Within HSE06 hybrid DFT, Al3GaP2Bi2 in C2 is found to have a computed bandgap energy of 1.5 eV.
Within DD-r²SCANH, InMoO4F in C2/m (-3% uniaxial strain along [001]) is found to have a computed bandgap energy of 7.4 eV.
NiCu₄ in I4/m (-2.4% (001) biaxial strain) was studied in HSE03, where its computed bandgap energy equals 0.0 eV. In the lab, unstrained Cu0.8Ni0.2 (alloy) shows a band gap of 0 eV (metallic, no gap).
Within LAK, Sr₂OS in R-3m (keeping the Ba₂OS lattice) is found to have a computed bandgap energy of 2.9 eV.
Ta₂MoIr in Fm-3m was studied in mBEEF, where its computed bandgap energy equals 0.0 eV.
Within PBEsol+D3, In₇P₄Sb₃ in R3m is found to have a computed bandgap energy of 0.0 eV.
Mg₂Cd₃ZnTe₆ in P-4m2 was studied in GLLB-SC, where its computed bandgap energy equals 2.2 eV.
Within HSE06 hybrid DFT, Ga₄BP₄Sb in R3m (P = 9 GPa) is found to have a computed bandgap energy of 0.0 eV.
Within BEEF-vdW, HfZr₂VN₄ in Pmmm is found to have a computed bandgap energy of 0.0 eV.
Within GW (G0W0@r²SCAN), CaGa2Se4 in P-42m is found to have a computed bandgap energy of 2.4 eV.
Within HSE06 hybrid DFT, Mo₂Cr₃Fe in R-3m ([11-20] axis strained uniaxially by -3%) is found to have a computed bandgap energy of 0.0 eV.
PbSnTeSe in P2₁/m (+2.4% [100]/[010] shear strain) was studied in HISS+SOC (remark: doubtful: the cell may not be fully relaxed), where its computed bandgap energy equals 0.7 eV.
KGeO₆I in P312 was studied in r2SCAN meta-GGA, where its computed bandgap energy equals 3.5 eV.
Within r2SCAN meta-GGA, TaTiN₂ in Pmma (keeping the TaMoN₂ lattice) is found to have a computed bandgap energy of 0.0 eV.
Within HSE06 hybrid DFT, SrAu2SiSSe3 in P1 is found to have a computed bandgap energy of 2.1 eV.
InAl₂GaBAs₅ in Cm (+3% (001) biaxial strain) was studied in revPBE0, where its computed bandgap energy equals 2.0 eV.